Computed values

one Ru atom on free-standing monolayer 1H-MoS2 with one Mo vacancy was studied in HSE06+rVV10 on r2SCAN+rVV10 geometries (remark: not checked against measurements; a trap on the path costs more to leave; leaving the opening costs more), where its trans-sheet penetration energy barrier measured from the as-landed position equals 0.26 eV.

Within HSE06+rVV10 on r2SCAN+rVV10 geometries, a single Sn atom on freestanding graphene with a four-atom vacancy (one C atom and its three neighbours missing) (remark: not checked against measurements; a lower path may be missing; leaving the opening costs more) is found to have a trans-sheet penetration energy barrier measured from the as-landed position of 1.46 eV.

Within r2SCAN+rVV10, Ir on free-standing pristine 1L 1H-WSe2 under +4% biaxial strain (tensile) (remark: not checked against measurements; a trap on the path costs more to leave) is found to have a trans-sheet penetration energy barrier measured from the as-landed position of 0.00 eV.

Within rev-vdW-DF2 on r2SCAN+rVV10 geometries, V adatom on a free-standing 1T-PtSe2 monolayer with a nearest-neighbour Se divacancy across the layer, one vacancy in the top and one in the bottom face (remark: not checked against measurements; may not be converged; a trap on the path costs more to leave; leaving the opening costs more) is found to have a trans-sheet penetration energy barrier measured from the as-landed position of 0.49 eV.

Li single atom on pristine InSe monolayer, free-standing was studied in RPBE on r2SCAN+rVV10 geometries (remark: not checked against measurements), where its trans-sheet penetration energy barrier measured from the as-landed position equals 1.14 eV.

Within RPBE on r2SCAN+rVV10 geometries, isolated Li atom on defective free-standing ML 1H-MoS2 (one V_S, upper S sublayer) (remark: not checked against measurements; assumes that the spin changes freely) is found to have an activation energy for passing through the sheet from above, starting from the landing site of 5.06 eV and a through-sheet diffusion barrier from below, starting at the landing site of 4.93 eV.

Within RPBE on r2SCAN+rVV10 geometries, Ti single atom on defective free-standing 1H-WS2 monolayer with a seven-atom vacancy (1 W + its 6 S neighbours) (remark: not checked against measurements; the empty opening is metastable; leaving the opening costs more) is found to have a trans-sheet penetration energy barrier measured from the as-landed position of 0.18 eV.

Within RPBE on r2SCAN+rVV10 geometries, Sr (single atom) / free-standing pristine 1L 1T-PtS2 (remark: not checked against measurements; assumes that the spin changes freely) is found to have a trans-sheet penetration energy barrier measured from the as-landed position of 3.54 eV and an activation energy for penetration of the sheet from its lowest-energy site of 3.74 eV.

Within HSE06+rVV10 on r2SCAN+rVV10 geometries, single Mg atom on free-standing graphene with a six-atom vacancy (one ring removed) whose 6 edge atoms are each terminated by one F (remark: not checked against measurements; a trap on the path costs more to leave) is found to have a trans-sheet penetration energy barrier measured from the as-landed position of 0.08 eV.

Within r2SCAN+rVV10, one Bi atom on suspended single-layer 1T-HfSe2 with a closest-spaced pair of V_Se, one per face (remark: not checked against measurements; may not be converged; the empty opening is metastable; leaving the opening costs more) is found to have a trans-sheet penetration energy barrier measured from the as-landed position of 1.79 eV.

one Al atom on free-standing monolayer 1H-MoS2 with two neighbouring empty S columns was studied in RPBE on r2SCAN+rVV10 geometries (remark: not checked against measurements; a trap on the path costs more to leave; leaving the opening costs more), where its trans-sheet penetration energy barrier measured from the as-landed position equals 1.21 eV.

one Mo atom adsorbed on 4% biaxially tensile-strained free-standing pristine monolayer h-BN was studied in rev-vdW-DF2 on r2SCAN+rVV10 geometries (remark: not checked against measurements; assumes that the spin changes freely), where its trans-sheet penetration energy barrier measured from the as-landed position equals 3.76 eV.